Simulation summary

diamond cubic elemental silicon (No. 227), Sn_{Si}–In_{Si}, charge 0, spin 1/2, about C3v symmetry, nucleus: Si with 3 Si at 2.34 to 2.35 Å and 1 Sn at 2.52 Å, 2.52 Å from the atom with the most spin, mean of 3 alike; DD-PBE0 on HSE06 geometries; Voronoi atomic spin population ρ: 0.027 electrons